crystal & space group & system & method & theoretical energy band gap [eV] \\
\hline
(100) tetragonal YScCr2O8 surface & I-4m2 & 6.9 Å thick film & DFT (PBEsol) & 0.00 \\